DFT results

Within r2SCAN+U, Rb₂LiFeF₆ [Fm3̄m, #225] is found to have a maximum atomic magnetic moment μ_max of 4.09 μ_B, a saturation magnetization of 0.00 T and an energy of the lowest non-ferromagnetic order relative to the ferromagnetic state of -1 meV per magnetic atom.